Calculations on Ru4Cu3Al3 (Cm) with DFT (r2SCAN) yield a formation energy from the elements of -0.17 eV atom⁻¹.

With SevenNet-l3i5 (machine-learned potential), we obtain for LiCuPb2Cl6 (R3, No. 146) an incompressibility of 18 GPa.